Compound  Symmetry  System  Functional  Remark  Substitutional energy [eV]
YFe6Si6  P6/mmm  Ga substituting for Si (site 2 of 3), 1 in 18  DFT-r2SCAN  -  0.07
SnSb2Te4  R-3m  Hf_Sn, site fraction 1/4  DFT-HSE06  doubtful: it includes the strain energy of another functional's geometry  -0.34
Ba2OsInO6  Fm-3m  Sr substituting for Ba, 1 in 8  OFR2  not the ground state; doubtful: it includes the strain energy of another functional's geometry  0.31
FeSi-type PtAl  -  Bi_Pt, site fraction 1/16  optB88-vdW  doubtful: it includes the strain energy of another functional's geometry  4.73
trititanium aluminide  P63/mmc  Cr_Al, site fraction 1/6  r2SCAN+rVV10  -  1.94
AlB2-type vanadium diboride  P6/mmm  Al_B, site fraction 1/16  r2SCAN+SOC  doubtful: it includes the strain energy of another functional's geometry  4.53
CuBS2  I-42d  Ge_Cu, site fraction 1/8  DFT-r2SCAN  -  4.28
Ba3Zn4Ga2  C2/m  Al_Zn (next to 2 Ga and 1 Zn), site fraction 1/12  SG4  doubtful: it includes the strain energy of another functional's geometry  0.00
ordered MoAs0.75P0.25  Pm  Si_As (site 1 of 3), site fraction 1/12  DFT-r2SCAN  -  -0.01
Zr2ZnN  R-3m  Sn_Zr, site fraction 1/14  r2SCAN+rVV10  -  1.76
PtIn2  Fm-3m  Co substituting for Pt, 1 in 8  DFT-HSE06  -  2.84
tetragonal indium monotelluride  I4/mcm  I_Te, site fraction 1/16  r2SCAN+rVV10  doubtful: it includes the strain energy of another functional's geometry  0.19